Within HSE, Sn2IF3 (C2221) is found to have a complexity factor of the electrons in HSE06 of 1.3, an electron mass in HSE06, in the lightest direction of 0.36 mₑ, an electron mass in HSE06, in the heaviest direction of 1.79 mₑ, a least vertical distance from the electrons' band to the next, near its edge, in HSE06 of 0.08 eV, an assured complexity factor of the electrons in HSE06 of 1.3 and an assured density-of-states mass of the electrons in HSE06 of 0.61 mₑ.
SrAuIn (Pnma, No. 62) was studied in r2SCAN+rVV10, where its density equals 8.58 g/cm³, its energy above competing phases equals -35 meV/atom, its cohesive energy equals 3.54 eV/atom and its states at Fermi level equals 0.37 per eV per atom.
The (100) facet of Bi<sub>2</sub>Ir<sub>2</sub>O<sub>7</sub> (Fd-3m, No. 227) was studied in r²SCAN, where its work function equals 4.7 eV.
SrMnTeO<sub>6</sub> (P312, No. 149) was studied in r²SCAN, where its lowest optical vibration at Γ equals 127 cm⁻¹.
ZnInAsTe (R3m) was studied in r2SCAN+rVV10, where its largest acousto-optic figure of merit for longitudinal sound equals 79.70 10⁻¹⁵ s³/kg, its largest Brillouin figure n⁷p²/ρv equals 2074.4 10⁻⁹ m² s/kg, its change of the mean refractive index with pressure equals -30.05 10⁻³ per GPa and its largest stress-optic coefficient equals 21.03 per TPa.
BiCu<sub>7</sub>O<sub>12</sub> (Im-3, No. 204) was studied in r2SCAN+U, where its lowest optical vibration at Γ equals 54 cm⁻¹.
Cu<sub>2</sub>ZnSnSe<sub>2</sub>S<sub>2</sub> (C2, No. 5) was studied in r²SCAN, where its formation energy equals -0.5 eV per atom.
Zn<sub>8</sub>Te<sub>7</sub>Se (P-42m, No. 111) was studied in HSE, where its calculated band gap equals 2.2 eV.
Fe<sub>2</sub>TiO<sub>5</sub> (C2/c, No. 15) was studied in r²SCAN, where its net magnetic moment equals 0.0 μB per atom.
PbGeS3 (P21/c) was studied in a photodiode's simulation (drift-diffusion, with HSE06's gap and AMSET on r2SCAN's bands), where its photodiode bandwidth equals 0.78 GHz, its bandwidth-efficiency product equals 0.78 GHz, its saturation current density equals 95.1 A/cm² and its quantum efficiency at 355 nm equals 100 %.
Within r²SCAN, TaAs<sub>6</sub>O<sub>12</sub> (R-3, No. 148) is found to have a net magnetic moment of 0.0 μB per atom.
Within HSE06, intrinsic part, bands filled at 300 K, PdTe5 (P-3m1) is found to have a spin Hall conductivity in HSE06 of 279 ħ/e S/cm and a spin Hall conductivity in HSE06 with the spin along its own flow of 184 ħ/e S/cm.
Within r²SCAN, ScAgSn<sub>2</sub> (P4/mmm, No. 123) is found to have a shear modulus of 20 GPa and a Young's modulus of 55 GPa.
PrCuZn (Pnma, No. 62) was studied in r²SCAN, where its shear modulus equals 17 GPa and its Young's modulus equals 46 GPa.
Pr3ScO6 (R-3) was studied in HSE (remark: 4f moments left out), where its net magnetic moment equals 0.0 μB per atom.
Within r²SCAN, Ba3(PO4)2 (R-3m) is found to have a shear modulus of 37 GPa and a Young's modulus of 97 GPa.
The (100) surface of Hg2CdTe2Se (Cmc21) was studied in r2SCAN+rVV10, where its ionization potential equals 5.5 eV.
The (0001) surface of MgPd2Sn2 (P-3m1) was studied in r²SCAN, where its work function equals 4.7 eV.
Within r2SCAN+rVV10, c-Na<sub>3</sub>PSe<sub>4</sub> is found to have a density of 3.63 g/cm³, an energy above competing phases of -24 meV/atom and a cohesive energy of 3.12 eV/atom.
Sc<sub>3</sub>GeS<sub>2</sub> (C2/m, No. 12) (spin-orbit: if heavy) was studied in anisotropic Eliashberg theory in r2SCAN, where its superconducting temperature by anisotropic Eliashberg theory in r2SCAN, with any correction for spin-orbit coupling equals 0.0 K.
Within r2SCAN+rVV10, ScInTe<sub>3</sub> (R3m, No. 160) is found to have a formation energy of -0.9 eV per atom.
Within AMSET without the carriers' screening of phonons (r2SCAN's bands fitted to HSE06's, with spin-orbit coupling), Cu<sub>2</sub>InGaTe<sub>4</sub> (I-4, No. 82) is found to have a share of polar phonons in the pure crystal's scattering of holes at 600 K of 90 %, a ratio of the best axis's peak power factor with holes at 600 K by AMSET to the worst axis's at that doping of 1.0, a peak power factor with holes at 600 K by AMSET along the best axis of 27.3 μW/(cm K²), a conductivity with 10¹⁹ holes per cm³ at 600 K by AMSET of 111 S/cm and a mobility with 10¹⁹ holes per cm³ at 600 K by AMSET of 70 cm²/(V s).
Within r2SCAN+U+rVV10, MgV<sub>2</sub>O<sub>5</sub> (Cmcm, No. 63) is found to have a shear modulus of 40 GPa and a Young's modulus of 108 GPa.
La2SiP (Cmcm) was studied in r²SCAN, where its rise of the highest Raman-active line for 1% of linear compression equals 17.9 cm⁻¹.